First-principles data

Crystal; Symmetry; Case; Theory; Result
Be3CdHg3S7; R3m, #160; -1% uniaxial strain along [0001]; r2SCAN meta-GGA; theoretical smallest direct gap 0.702 eV
Ga7AlSe5S3; P3m1, #156; +0.75% biaxial strain in the (0001) plane; HSE06+D3; "theoretical smallest direct gap 2.102 eV; energy relative to the unstrained cell 0.926 meV/atom; mean in-plane stress, positive in tension 0.950 GPa"